Formula & Case & Method & Remark & net Co growth per cycle at 400 °C [atoms/nm²] & net Si growth per cycle at 400 °C [atoms/nm²] \\
\hline
thermal ALD of CoSi2 on Co/Si-terminated CoSi2(110) from CoCl2, then Si2Cl6, then H2 & doses: 10 Pa for 2 s then 100 Pa for 10 s then 100 Pa for 10 s, with 5 s purges & a mean-field microkinetic model on RPBE//rev-vdW-DF2 (worse than guessing on published processes) & this model missed its lab check; growth may be false or begin too cold, as the functionals may put it too far downhill; growth from the precursor alone may be false; some by-products' volatility is assumed; self-limited growth, off the film's composition & 0.52 & 0.00 \\